Relaxed structures from a DFT study of XeF2 adsorbed on bare monoclinic HfO2(001)

They can include metastable forms and reference structures, such as a clean host or a free molecule. Learned potentials proposed many of the starting structures, and made any amorphous part.

A slab (F2Hf32O64Xe), relaxed in r2SCAN+rVV10 with the first 24 atoms held:
99
Lattice="10.179 0 0 0 10.3684 0 0 0 31" pbc="T T F"
O 4.043 3.686 5
O 9.132 3.686 5
O 4.043 8.87 5
O 9.132 8.87 5
O 1.29 1.035 5.263
O 6.38 1.035 5.263
O 1.29 6.219 5.263
O 6.38 6.219 5.263
Hf 2.806 4.949 5.895
Hf 7.896 4.949 5.895
Hf 2.806 10.133 5.895
Hf 7.896 10.133 5.895
Hf 0.106 2.399 6.099
Hf 5.196 2.399 6.099
Hf 0.106 7.583 6.099
Hf 5.196 7.583 6.099
O 1.55 3.67 6.667
O 6.64 3.67 6.667
O 1.55 8.854 6.667
O 6.64 8.854 6.667
O 3.633 1.3 6.998
O 8.723 1.3 6.998
O 3.633 6.484 6.998
O 8.723 6.484 6.998
O 3.923 3.965 7.595
O 9.013 3.968 7.595
O 3.921 9.15 7.603
O 9.018 9.15 7.592
O 0.875 1.601 7.985
O 5.963 1.601 7.985
O 0.874 6.787 7.983
O 5.967 6.782 7.982
Hf 2.458 2.82 8.475
Hf 7.549 2.819 8.472
Hf 2.454 8.006 8.48
Hf 7.554 8 8.469
Hf 4.745 0.241 8.817
Hf 9.837 0.238 8.819
Hf 4.741 5.426 8.812
Hf 9.833 5.427 8.816
O 1.226 4.182 9.294
O 6.309 4.173 9.296
O 1.232 9.37 9.302
O 6.321 9.366 9.283
O 3.198 1.325 9.726
O 8.288 1.327 9.725
O 3.2 6.512 9.726
O 8.29 6.511 9.722
O 3.579 3.864 10.216
O 8.664 3.869 10.212
O 3.586 9.057 10.236
O 8.685 9.055 10.202
O 0.465 1.018 10.646
O 5.551 1.005 10.649
O 0.476 6.211 10.634
O 5.553 6.194 10.635
Hf 7.119 4.948 11.119
Hf 2.039 4.958 11.123
Hf 7.128 10.127 11.112
Hf 2.053 10.161 11.138
Hf 4.312 2.366 11.467
Hf 9.396 2.371 11.46
Hf 4.327 7.555 11.466
Hf 9.43 7.57 11.461
O 0.79 3.614 11.942
O 5.938 8.738 11.925
O 5.903 3.585 11.962
O 0.847 8.783 11.959
O 7.926 1.22 12.345
O 2.838 1.26 12.348
O 2.851 6.429 12.35
O 7.959 6.408 12.333
O 3.138 3.909 12.931
O 8.232 3.88 12.944
O 8.275 9.059 12.908
O 3.177 9.115 13.019
O 5.245 6.662 13.25
O 0.111 1.531 13.262
O 5.219 1.511 13.281
O 0.159 6.714 13.264
Hf 1.574 2.79 13.814
Hf 6.662 2.791 13.84
Hf 6.735 7.901 13.784
Hf 1.599 7.997 13.844
Hf 9.056 0.233 14.029
Hf 3.966 5.427 14.045
Hf 9.102 5.405 14.027
Hf 4.017 0.263 14.168
O 5.588 9.249 14.647
O 5.474 4.142 14.685
O 0.405 4.157 14.689
O 0.375 9.339 14.681
O 2.634 1.504 14.916
O 7.861 6.645 14.944
O 2.748 6.703 14.95
O 7.799 1.474 14.955
F 4.757 0.822 16.181
Xe 6.212 10.328 17.44
F 7.493 9.636 18.761

A slab (F2Hf32O64Xe), relaxed in r2SCAN+rVV10 with the first 24 atoms held:
99
Lattice="10.179 0 0 0 10.3684 0 0 0 31" pbc="T T F"
O 4.043 3.686 5
O 9.132 3.686 5
O 4.043 8.87 5
O 9.132 8.87 5
O 1.29 1.035 5.263
O 6.38 1.035 5.263
O 1.29 6.219 5.263
O 6.38 6.219 5.263
Hf 2.806 4.949 5.895
Hf 7.896 4.949 5.895
Hf 2.806 10.133 5.895
Hf 7.896 10.133 5.895
Hf 0.106 2.399 6.099
Hf 5.196 2.399 6.099
Hf 0.106 7.583 6.099
Hf 5.196 7.583 6.099
O 1.55 3.67 6.667
O 6.64 3.67 6.667
O 1.55 8.854 6.667
O 6.64 8.854 6.667
O 3.633 1.3 6.998
O 8.723 1.3 6.998
O 3.633 6.484 6.998
O 8.723 6.484 6.998
O 3.923 3.964 7.593
O 9.013 3.968 7.595
O 3.921 9.15 7.603
O 9.018 9.15 7.593
O 0.875 1.6 7.985
O 5.963 1.601 7.986
O 0.874 6.787 7.983
O 5.967 6.782 7.981
Hf 2.459 2.819 8.474
Hf 7.55 2.818 8.472
Hf 2.454 8.006 8.48
Hf 7.553 8 8.469
Hf 4.745 0.241 8.818
Hf 9.838 0.237 8.82
Hf 4.742 5.425 8.81
Hf 9.832 5.428 8.815
O 1.226 4.183 9.291
O 6.309 4.171 9.296
O 1.234 9.369 9.303
O 6.322 9.367 9.283
O 3.197 1.323 9.729
O 8.289 1.326 9.726
O 3.2 6.511 9.725
O 8.289 6.511 9.722
O 3.579 3.863 10.211
O 8.663 3.868 10.211
O 3.588 9.056 10.236
O 8.685 9.055 10.206
O 0.466 1.018 10.646
O 0.475 6.211 10.635
O 5.553 6.192 10.633
O 5.55 1.004 10.651
Hf 7.12 4.949 11.12
Hf 2.039 4.957 11.118
Hf 7.128 10.125 11.114
Hf 2.055 10.16 11.14
Hf 4.311 2.367 11.468
Hf 9.393 2.367 11.459
Hf 4.331 7.554 11.465
Hf 9.43 7.571 11.463
O 0.786 3.613 11.937
O 5.948 8.726 11.92
O 5.895 3.595 11.967
O 0.847 8.783 11.96
O 7.924 1.218 12.347
O 2.855 6.427 12.345
O 7.963 6.407 12.332
O 2.834 1.264 12.356
O 3.136 3.908 12.918
O 8.229 3.881 12.941
O 8.275 9.06 12.923
O 3.176 9.117 13.011
O 0.113 1.522 13.26
O 5.224 1.506 13.274
O 0.16 6.718 13.267
O 5.252 6.655 13.252
Hf 1.576 2.785 13.798
Hf 6.663 2.79 13.842
Hf 6.734 7.903 13.795
Hf 1.597 8.004 13.844
Hf 9.047 0.242 14.044
Hf 3.959 5.429 14.035
Hf 9.107 5.401 14.022
Hf 4.039 0.249 14.164
O 5.572 9.256 14.611
O 0.422 4.15 14.684
O 5.433 4.108 14.712
O 0.388 9.351 14.685
O 2.663 1.534 14.938
O 7.821 1.52 14.946
O 7.859 6.619 14.94
O 2.742 6.696 14.944
F 4.83 0.797 16.162
Xe 4.127 2.279 17.482
F 3.608 3.614 18.832

A slab (F2Hf32O64Xe), relaxed in r2SCAN+rVV10 with the first 24 atoms held:
99
Lattice="10.179 0 0 0 10.3684 0 0 0 31" pbc="T T F"
O 4.043 3.686 5
O 9.132 3.686 5
O 4.043 8.87 5
O 9.132 8.87 5
O 1.29 1.035 5.263
O 6.38 1.035 5.263
O 1.29 6.219 5.263
O 6.38 6.219 5.263
Hf 2.806 4.949 5.895
Hf 7.896 4.949 5.895
Hf 2.806 10.133 5.895
Hf 7.896 10.133 5.895
Hf 0.106 2.399 6.099
Hf 5.196 2.399 6.099
Hf 0.106 7.583 6.099
Hf 5.196 7.583 6.099
O 1.55 3.67 6.667
O 6.64 3.67 6.667
O 1.55 8.854 6.667
O 6.64 8.854 6.667
O 3.633 1.3 6.998
O 8.723 1.3 6.998
O 3.633 6.484 6.998
O 8.723 6.484 6.998
O 3.924 3.968 7.595
O 9.013 3.964 7.593
O 9.011 9.15 7.603
O 3.928 9.15 7.593
O 0.874 1.601 7.986
O 5.965 1.6 7.985
O 0.878 6.782 7.981
O 5.963 6.787 7.983
Hf 2.46 2.818 8.472
Hf 7.548 2.819 8.474
Hf 2.464 8 8.469
Hf 7.544 8.006 8.48
Hf 4.749 0.237 8.82
Hf 9.835 0.241 8.818
Hf 4.742 5.428 8.816
Hf 9.832 5.425 8.81
O 1.22 4.172 9.296
O 6.316 4.183 9.291
O 1.233 9.367 9.284
O 6.323 9.369 9.304
O 3.199 1.326 9.726
O 8.287 1.324 9.729
O 3.2 6.511 9.722
O 8.29 6.511 9.725
O 3.574 3.868 10.211
O 8.669 3.863 10.211
O 3.595 9.055 10.207
O 8.678 9.056 10.236
O 5.556 1.018 10.646
O 0.464 6.193 10.633
O 5.565 6.211 10.635
O 0.461 1.004 10.651
Hf 2.03 4.949 11.12
Hf 7.129 4.958 11.118
Hf 2.038 10.126 11.115
Hf 7.144 10.161 11.14
Hf 4.304 2.367 11.459
Hf 9.401 2.368 11.468
Hf 4.341 7.571 11.463
Hf 9.421 7.554 11.465
O 5.876 3.614 11.937
O 0.858 8.726 11.921
O 0.806 3.595 11.967
O 5.937 8.783 11.96
O 2.835 1.218 12.347
O 2.874 6.408 12.332
O 7.944 6.427 12.346
O 7.923 1.265 12.356
O 3.14 3.882 12.941
O 8.225 3.909 12.918
O 3.185 9.06 12.923
O 8.265 9.117 13.011
O 0.135 1.507 13.274
O 5.203 1.523 13.26
O 0.163 6.655 13.252
O 5.25 6.719 13.267
Hf 1.574 2.79 13.841
Hf 6.666 2.785 13.798
Hf 1.645 7.904 13.795
Hf 6.686 8.004 13.844
Hf 3.958 0.242 14.044
Hf 4.018 5.401 14.022
Hf 9.049 5.429 14.035
Hf 9.129 0.249 14.165
O 0.483 9.257 14.612
O 0.344 4.108 14.712
O 5.512 4.15 14.684
O 5.478 9.351 14.685
O 2.732 1.52 14.946
O 7.753 1.535 14.938
O 2.77 6.619 14.941
O 7.831 6.696 14.944
F 9.922 0.799 16.161
Xe 9.226 2.289 17.477
F 8.714 3.632 18.821

A slab (F2Hf32O64Xe), relaxed in r2SCAN+rVV10 with the first 24 atoms held:
99
Lattice="10.179 0 0 0 10.3684 0 0 0 31" pbc="T T F"
O 4.043 3.686 5
O 9.132 3.686 5
O 4.043 8.87 5
O 9.132 8.87 5
O 1.29 1.035 5.263
O 6.38 1.035 5.263
O 1.29 6.219 5.263
O 6.38 6.219 5.263
Hf 2.806 4.949 5.895
Hf 7.896 4.949 5.895
Hf 2.806 10.133 5.895
Hf 7.896 10.133 5.895
Hf 0.106 2.399 6.099
Hf 5.196 2.399 6.099
Hf 0.106 7.583 6.099
Hf 5.196 7.583 6.099
O 1.55 3.67 6.667
O 6.64 3.67 6.667
O 1.55 8.854 6.667
O 6.64 8.854 6.667
O 3.633 1.3 6.998
O 8.723 1.3 6.998
O 3.633 6.484 6.998
O 8.723 6.484 6.998
O 3.925 3.974 7.596
O 9.016 3.962 7.59
O 3.932 9.15 7.579
O 9.017 9.153 7.57
O 0.875 1.599 7.988
O 5.963 1.594 7.997
O 0.875 6.775 7.979
O 5.962 6.779 7.99
Hf 2.467 2.81 8.471
Hf 7.552 2.816 8.473
Hf 2.478 7.981 8.457
Hf 7.57 7.983 8.46
Hf 4.75 0.221 8.824
Hf 9.827 0.234 8.809
Hf 4.739 5.428 8.828
Hf 9.848 5.406 8.819
O 1.229 4.151 9.312
O 6.312 4.181 9.303
O 6.304 9.318 9.319
O 1.235 9.359 9.268
O 3.189 1.303 9.735
O 8.267 1.305 9.725
O 3.18 6.474 9.706
O 8.293 6.48 9.717
O 8.699 9.033 10.129
O 3.587 3.841 10.204
O 8.658 3.842 10.195
O 3.615 9.024 10.158
O 0.491 6.192 10.63
O 0.441 1.002 10.663
O 5.527 0.983 10.679
O 5.563 6.221 10.683
Hf 7.129 4.943 11.103
Hf 2.072 4.973 11.117
Hf 2.055 10.12 11.062
Hf 7.155 10.12 11.1
Hf 9.487 7.6 11.431
Hf 4.299 2.364 11.484
Hf 9.378 2.359 11.489
Hf 4.382 7.641 11.516
O 5.864 3.598 11.936
O 0.891 8.747 11.908
O 0.702 3.716 11.986
O 5.94 8.846 12.096
O 2.941 6.439 12.32
O 7.939 6.481 12.324
O 7.866 1.226 12.351
O 2.714 1.276 12.359
O 8.359 9.064 12.716
O 3.178 9.126 12.774
O 3.098 3.917 12.878
O 8.197 3.895 12.877
O 0.019 1.601 13.326
O 0.172 6.768 13.292
O 5.093 1.547 13.352
O 5.273 6.826 13.418
Hf 6.61 2.792 13.827
Hf 1.486 2.872 13.81
Hf 7.035 7.759 13.755
Hf 1.678 8.056 13.883
Hf 3.624 0.371 14.025
Hf 9.205 5.318 13.964
Hf 3.986 5.434 14.002
Hf 8.956 0.185 14.055
O 0.381 9.416 14.531
O 5.435 4.137 14.685
O 5.463 9.498 14.709
O 0.386 4.155 14.807
O 7.866 6.357 14.92
O 2.679 6.539 14.918
O 7.704 1.529 14.955
O 2.612 1.723 14.982
F 7.907 9.037 15.204
F 2.892 9.271 15.3
Xe 5.648 9.88 16.624
